When Zr3Au2Zn4(001) (C2/m, monoclinic) (21.0 Å slab) is calculated with GGA-PBEsol, the electronic density of states near the Fermi level (within about 0.2 eV) is 0.649 states/eV per atom.

When Ti2MoAu (P4/mmm, tetragonal) is calculated with r²SCAN, the electronic density of states near the Fermi level (within about 0.4 eV) is 0.805 states/eV per atom.